DFT results

| formula | symmetry | system | observed | theory | result |
|---|---|---|---|---|---|
| InBi2O4Cl | #123 | - | - | r²SCAN+rVV10 | ρ 8.25 g/cm^3; signed distance to the hull of all other phases (positive above) -2 meV atom⁻¹; crystal binding energy relative to isolated atoms 4.15 eV/atom |
| HgCs2Te | #225 | - | - | r²SCAN+rVV10 | ρ 5.68 g/cm^3; signed distance to the hull of all other phases (positive above) 12 meV atom⁻¹; crystal binding energy relative to isolated atoms 2.14 eV/atom |
| Cu4O4F | #15 | - | - | r2SCAN meta-GGA | ρ 5.54 g/cm^3; crystal binding energy relative to isolated atoms 3.93 eV/atom; N(EF) 0.154 per eV per atom |
| AlCuTi2B6 | #47 | spin-restricted | - | r2SCAN meta-GGA | ρ 4.68 g/cm^3; crystal binding energy relative to isolated atoms 5.99 eV/atom; N(EF) 0.228 per eV per atom |
| Cr5O12Cl3 | R3 | - | - | r²SCAN+rVV10 | ρ 2.77 g/cm^3; signed distance to the hull of all other phases (positive above) 160 meV atom⁻¹; crystal binding energy relative to isolated atoms 4.40 eV/atom |
| Mn4MgS8 | #166 | - | - | r2SCAN meta-GGA | ρ 3.32 g/cm^3; signed distance to the hull of all other phases (positive above) 32 meV atom⁻¹; crystal binding energy relative to isolated atoms 3.88 eV/atom; N(EF) 0.23 per eV per atom |
| AlPO4 | #5 | - | AlPO4 (berlinite (trigonal), P3121): density = 2.63 g/cm³ (from lattice parameters) | r2SCAN meta-GGA | ρ 1.96 g/cm^3; signed distance to the hull of all other phases (positive above) 21 meV atom⁻¹; crystal binding energy relative to isolated atoms 5.90 eV/atom |
| ZnTe | F-43m | - | density = 5.636 g/cm³ (cubic, single crystal, 298 K), cohesive energy = 2.25 eV per atom (298 K) | r²SCAN+rVV10 | ρ 5.70 g/cm^3; signed distance to the hull of all other phases (positive above) -363 meV atom⁻¹; crystal binding energy relative to isolated atoms 2.63 eV/atom |
| KSbF6 | P42/mcm | - | KSbF6 (cubic, Ia-3): density = 3.457 g/cm³ | r2SCAN meta-GGA | ρ 3.43 g/cm^3; signed distance to the hull of all other phases (positive above) -241 meV atom⁻¹; crystal binding energy relative to isolated atoms 3.86 eV/atom |
| NiK2As2 | #63 | - | - | DFT (PBE) | ρ 3.36 g/cm^3; signed distance to the hull of all other phases (positive above) 125 meV atom⁻¹; crystal binding energy relative to isolated atoms 2.79 eV/atom; N(EF) 0.656 per eV per atom |
| CuF3 | #167 | - | - | r2SCAN meta-GGA | ρ 4.53 g/cm^3; signed distance to the hull of all other phases (positive above) -153 meV atom⁻¹; crystal binding energy relative to isolated atoms 3.30 eV/atom |
| NaCo2S2 | I4/mmm | - | - | r2SCAN meta-GGA | ρ 4.04 g/cm^3; signed distance to the hull of all other phases (positive above) 52 meV atom⁻¹; crystal binding energy relative to isolated atoms 3.93 eV/atom; N(EF) 0.34 per eV per atom |